Simulation summary

crystal	space group	system	functional	result
ordered Cd0.25Hg0.5Zn0.25S(11-20)	P3m1	slab thickness = 10.1 Å	GGA-PBEsol	calculated Eg (direct) 1.122 eV
PdHg(001)	P213	slab thickness = 7.8 Å	r²SCAN	mean nearest-neighbor separation 2.684 angstrom; geometric slab thickness excluding atomic radii 5.966 angstrom; closest atom–atom distance 2.641 angstrom
PtSe2	R-3m	sheet, 1 layer	r2SCAN+rVV10	mean nearest-neighbor separation 2.506 angstrom; thickness t measured between outermost atomic centres 2.650 angstrom; lattice parameter along the a axis 3.684 angstrom
Ti4NiZn	P4/mmm	-	SG4	mean density of states in a window of roughly ±0.2 eV centred on EF 0.816 states/eV per atom